Simulation summary

C5H5CoN2S2 [P21/c] by r2SCAN+rVV10 => splitting of the top two valence bands 0.00 eV
Al3Sn(BO3)4 [R32] by r2SCAN meta-GGA => mean Bader effective charge Q_B of Al 2.61 e, mean Bader effective charge Q_B of Sn 2.00 e, mean Bader effective charge Q_B of B 2.43 e, mean Bader effective charge Q_B of O -1.63 e
monoclinic MoSb2Se [No. 14] by r2SCAN meta-GGA => 400–700 nm absorption cross section per volume of a sphere in water in the small-particle limit 7.9 μm²/μm³, 700–1350 nm absorption cross section per volume of a sphere in water in the small-particle limit 2.1 μm²/μm³
monoclinic Li3Fe4CrO8 [No. 12] by r2SCAN+U => net magnetization 0.44 μ_B/atom
tetragonal Sc5RuIn4 [No. 123] by r2SCAN meta-GGA => interband part of Im ε(ω) at a photon energy of 3 eV 14, interband part of Im ε(ω) at a photon energy of 5 eV 11
triclinic C18H16BrFO2 [No. 1] by r2SCAN+rVV10 => n(C 2p) per atom summed over filled states 2.8, barycentre of the filled part of the C 2p band referenced to the valence band edge E_v -4.56 eV, n(H 1s) per atom summed over filled states 0.7, barycentre of the filled part of the H 1s band referenced to the valence band edge E_v -5.43 eV, n(O 2p) per atom summed over filled states 4.4, barycentre of the filled part of the O 2p band referenced to the valence band edge E_v -3.90 eV
tetragonal Li2BaTiSe4 [No. 121] by r2SCAN+rVV10 => E_f -1.61 eV atom⁻¹
tetragonal La2AgAu2 [No. 127] by r2SCAN meta-GGA => real relative permittivity (n² − k²) at 633 nm -6.8, imaginary dielectric function ε_2(633 nm) 9.6
rhombohedral Sc4AgInAl2 [No. 166] by r2SCAN meta-GGA => scandium 3d density of states at the Fermi energy per eV per scandium atom 1.15, silver 4d density of states at the Fermi energy per eV per silver atom 0.20, indium 5s density of states at the Fermi energy per eV per indium atom 0.009, indium 5p density of states at the Fermi energy per eV per indium atom 0.29, aluminum 3p density of states at the Fermi energy per eV per aluminum atom 0.22
cubic Cu3Si [No. 225] by r2SCAN meta-GGA => shortest Cu–Cu distance 2.48 Å, nearest-neighbour bond length d(Cu–Si) 2.48 Å
orthorhombic Ba5TeSe4 [No. 71] by HSE06 hybrid DFT => calculated direct gap E_g^dir 2.64 eV, calculated SOC-corrected band gap 2.36 eV, calculated direct gap E_g,dir with spin-orbit coupling included 2.47 eV
triclinic Bi3InTa4O16 [No. 1] by r2SCAN meta-GGA => compression modulus 126 GPa